{"compound": "In2BAsSb2", "space_group": "P3m1", "method": "DFT-PBE", "crystal density [g/cc]": 5.533, "mean distance to the closest neighbouring atom [Å]": 2.484, "cell parameter a [Å]": 4.254, "unit-cell parameter c [Å]": 10.70, "average distance from the B site to its 4 nearest neighbors [Å]": 2.433}